crystal; system; theory; remark; segregation energy from a substitutional site in bulk Ir (negative if bound) (most stable site) [eV]
phosphorus at the Σ9 (114)[1-10] symmetric tilt grain boundary in fcc iridium; one solute atom per 1.25 nm²; RPBE; the same calculation in r2SCAN missed its lab check; -2.04